Computed values

compound	space group	case	theory	result
Ag6SbAsO8	P23	-	r2SCAN	ρ_calc 6.738 g/cm³; average distance from each atom to its closest neighbor 2.005 Å; cell length a 6.210 Å; As–neighbour distance averaged over the 4 closest atoms 1.706 Å; Sb–neighbour distance averaged over the 4 closest atoms 1.892 Å
Pb₃Hg₂SeTe₄	R3̄m, rhombohedral	-	r2SCAN	ρ_calc 8.620 g/cm³; average distance from each atom to its closest neighbor 3.100 Å; cell length a 4.466 Å; lattice parameter c 53.95 Å; average Hg-site bond length (6 nearest neighbors) 3.084 Å
Fe2GaGe	Fm-3m	-	r2SCAN	ρ_calc 9.150 g/cm³; average distance from each atom to its closest neighbor 2.465 Å; cell length a 5.692 Å; average Fe-site bond length (8 nearest neighbors) 2.465 Å
Cd₂SeS	P3m1, trigonal	3 + 3 superlattice	r2SCAN	ρ_calc 5.146 g/cm³; average distance from each atom to its closest neighbor 2.586 Å; cell length a 4.251 Å; lattice parameter c 20.77 Å; S–neighbour distance averaged over the 4 closest atoms 2.566 Å; Se–neighbour distance averaged over the 4 closest atoms 2.638 Å
Mg₂SSe	P4̄m2, tetragonal	-	r2SCAN	ρ_calc 2.671 g/cm³; average distance from each atom to its closest neighbor 2.543 Å; cell length a 3.782 Å; lattice parameter c 6.939 Å; average Mg-site bond length (4 nearest neighbors) 2.567 Å
In₂Ga₄AlN₇	Imm2, orthorhombic	-	r2SCAN	ρ_calc 6.097 g/cm³; average distance from each atom to its closest neighbor 1.986 Å; cell length a 3.257 Å; b lattice parameter 3.258 Å; lattice parameter c 32.52 Å; average N-site bond length (4 nearest neighbors) 2.004 Å
InAlN₂	R3m, rhombohedral	-	r2SCAN	ρ_calc 5.449 g/cm³; average distance from each atom to its closest neighbor 1.971 Å; cell length a 3.302 Å; lattice parameter c 32.88 Å; average N-site bond length (4 nearest neighbors) 2.037 Å
HgZn₃Se₃Te	P3m1, trigonal	-	r2SCAN	ρ_calc 6.120 g/cm³; average distance from each atom to its closest neighbor 2.509 Å; cell length a 4.163 Å; lattice parameter c 13.76 Å; average Hg-site bond length (4 nearest neighbors) 2.642 Å
CaTlO₆Cl	P312, trigonal	-	r2SCAN	ρ_calc 5.462 g/cm³; average distance from each atom to its closest neighbor 1.828 Å; cell length a 5.248 Å; lattice parameter c 4.792 Å; average Cl-site bond length (6 nearest neighbors) 1.689 Å
Mg₆Ga₂N	Fm3̄m, cubic	-	r2SCAN	ρ_calc 3.151 g/cm³; average distance from each atom to its closest neighbor 2.317 Å; cell length a 8.577 Å; average Ga-site bond length (12 nearest neighbors) 3.032 Å
CuIn	C2/m, monoclinic	-	PBEsol	ρ_calc 8.527 g/cm³; average distance from each atom to its closest neighbor 2.634 Å; cell length a 8.633 Å; b lattice parameter 3.336 Å; lattice parameter c 6.093 Å; lattice angle β of the conventional cell 127.6 deg
CGeSi₆	R3m, rhombohedral	-	r2SCAN	ρ_calc 2.978 g/cm³; average distance from each atom to its closest neighbor 2.142 Å; cell length a 7.353 Å; lattice parameter c 9.044 Å; average C-site bond length (4 nearest neighbors) 2.037 Å